Simulation summary

With r²SCAN, we obtain for MgTiAgTl (space group F-43m) a DOS at EF of 0.653 states/eV per atom and a mean Fermi velocity ⟨vF⟩ of 3.030 10⁵ m/s.